DFT results

compound	symmetry	method	result
GaPdNd	Pnma	r²SCAN	Ga 4p orbital occupancy per atom 2.2; EF-referenced center of mass of the occupied Ga 4p partial DOS -2.32 eV
Ca6As2PN	P21/c	r2SCAN+rVV10	N 2p orbital occupancy per atom 4.9; occupied N 2p band center relative to the valence band maximum -1.36 eV